r2SCAN+rVV10 run on rhombohedral CeLa₃Na₄S₈ (R3̄m) finished: rms displacement at 298 K (Na, c) = 0.126 Å, rms displacement at 298 K (Na, perpendicular to c) = 0.147 Å, rms displacement at 298 K (La, c) = 0.110 Å, rms displacement at 298 K (La, perpendicular to c) = 0.082 Å, rms displacement at 298 K (Ce, c) = 0.107 Å, rms displacement at 298 K (Ce, perpendicular to c) = 0.082 Å
r2SCAN meta-GGA run on triclinic Na₄O₅W (P1̄) finished: rms displacement at 298 K (Na, a) = 0.107 Å, rms displacement at 298 K (Na, b) = 0.121 Å, rms displacement at 298 K (Na, c) = 0.117 Å, rms displacement at 298 K (W, a) = 0.071 Å, rms displacement at 298 K (W, b) = 0.084 Å, rms displacement at 298 K (W, c) = 0.064 Å
r2SCAN+U run on rhombohedral Ca₂NiO₆Ti (R3̄) finished: rms displacement at 298 K (Ca, c) = 0.101 Å, rms displacement at 298 K (Ca, perpendicular to c) = 0.082 Å, rms displacement at 298 K (Ni, c) = 0.049 Å, rms displacement at 298 K (Ni, perpendicular to c) = 0.048 Å, rms displacement at 298 K (Ti, c) = 0.061 Å, rms displacement at 298 K (Ti, perpendicular to c) = 0.061 Å
r2SCAN meta-GGA run on AmAsO4 (I41/a) finished: rms displacement at 298 K (Am, c) = 0.064 Å, rms displacement at 298 K (Am, perpendicular to c) = 0.069 Å, rms displacement at 298 K (As, c) = 0.065 Å, rms displacement at 298 K (As, perpendicular to c) = 0.058 Å, rms displacement at 298 K (O, c) = 0.083 Å, rms displacement at 298 K (O, perpendicular to c) = 0.083 Å
r2SCAN meta-GGA run on zircon-type bismuth vanadium tetraoxide finished: rms displacement at 298 K (Bi, c) = 0.089 Å, rms displacement at 298 K (Bi, perpendicular to c) = 0.106 Å, rms displacement at 298 K (V, c) = 0.063 Å, rms displacement at 298 K (V, perpendicular to c) = 0.087 Å, rms displacement at 298 K (O, c) = 0.101 Å, rms displacement at 298 K (O, perpendicular to c) = 0.124 Å
r2SCAN meta-GGA run on Dy3CoGaSe7 (P63) finished: rms displacement at 298 K (Se, c) = 0.094 Å, rms displacement at 298 K (Se, perpendicular to c) = 0.095 Å
r2SCAN meta-GGA run on BiGaCr2S6 (P21/m) finished: rms displacement at 298 K (Bi, a) = 0.105 Å, rms displacement at 298 K (Bi, b) = 0.094 Å, rms displacement at 298 K (Bi, c) = 0.138 Å, rms displacement at 298 K (Ga, a) = 0.113 Å, rms displacement at 298 K (Ga, b) = 0.085 Å, rms displacement at 298 K (Ga, c) = 0.087 Å
r2SCAN meta-GGA run on triclinic CuF₆Sn (P1̄) finished: rms displacement at 298 K (Cu, a) = 0.094 Å, rms displacement at 298 K (Cu, b) = 0.103 Å, rms displacement at 298 K (Cu, c) = 0.087 Å, rms displacement at 298 K (Sn, a) = 0.091 Å, rms displacement at 298 K (Sn, b) = 0.098 Å, rms displacement at 298 K (Sn, c) = 0.085 Å
r2SCAN meta-GGA run on BiCuO3 (P21/c) finished: rms displacement at 298 K (O, a) = 0.094 Å, rms displacement at 298 K (O, b) = 0.094 Å, rms displacement at 298 K (O, c) = 0.117 Å
r2SCAN+rVV10 run on monoclinic Cd₂ZrF₈·6H₂O (C2/c) finished: rms displacement at 298 K (Cd, a) = 0.104 Å, rms displacement at 298 K (Cd, b) = 0.111 Å, rms displacement at 298 K (Cd, c) = 0.119 Å, rms displacement at 298 K (Zr, a) = 0.084 Å, rms displacement at 298 K (Zr, b) = 0.089 Å, rms displacement at 298 K (Zr, c) = 0.099 Å
r2SCAN meta-GGA run on NiAs-type nickel bismuthide finished: rms displacement at 298 K (Ni, c) = 0.090 Å, rms displacement at 298 K (Ni, perpendicular to c) = 0.099 Å, rms displacement at 298 K (Bi, c) = 0.087 Å, rms displacement at 298 K (Bi, perpendicular to c) = 0.084 Å
r2SCAN+rVV10 run on monoclinic Br₂NbS₂ (C2/m) finished: rms displacement at 298 K (Br, a) = 0.107 Å, rms displacement at 298 K (Br, b) = 0.111 Å, rms displacement at 298 K (Br, c) = 0.114 Å